Calculated properties

r²SCAN gives IrF4 (P212121) a Curie point temperature of 22 K, a T_MF of 42 K, a Weiss temperature θ_W of 42 K, a spin wave (SW) bandwidth W_SW of 48 meV, a magnon stiffness constant D of 24 meV Å² and an exchange stiffness constant of 0.15 pJ/m. r²SCAN gives Zr3RhPd2Al3 (P-62m) a Zr 4d contribution to N(E_F) in states per eV per Zr atom of 0.90, a Rh 4d contribution to N(E_F) in states per eV per Rh atom of 0.30, a Pd 4d contribution to N(E_F) in states per eV per Pd atom of 0.19 and an Al 3p contribution to N(E_F) in states per eV per Al atom of 0.38. r²SCAN gives Co7Sc3B2 (R-3m, #166) a DOS at the Fermi level of 0.46 per eV per atom. r²SCAN gives RuLi2TeO6 (Pnn2, #34) an atomic volume of 10.5 A^3/atom. r²SCAN gives In3IrK (Pm-3m, #221) a DOS at the Fermi level of 0.60 per eV per atom. GW (G0W0@r2SCAN) gives TiZr4Pb5O15 (Cm, #8) a quasiparticle weight at the valence band maximum of 0.77, a CBM quasiparticle weight Z of 0.76 and a calculated E_g (with SOC) of 4.40 eV. r²SCAN gives Al3Au6Sr2 (R-3c, #167) a number of 5d electrons per gold atom in filled states of 9.7, a mean energy of the filled gold 5d states measured from the Fermi level of -4.93 eV, a number of 3p electrons per aluminum atom in filled states of 2.6 and a mean energy of the filled aluminum 3p states measured from the Fermi level of -3.57 eV. r²SCAN gives Co2Ni4Zn (C2/m) a G of 88.7 GPa, a Young's modulus E of 232 GPa, a negative ratio of transverse to axial strain of 0.31, a crystal density of 9.12 g/cc, an incompressibility K of 201 GPa and a universal anisotropy index A^U of 1.5.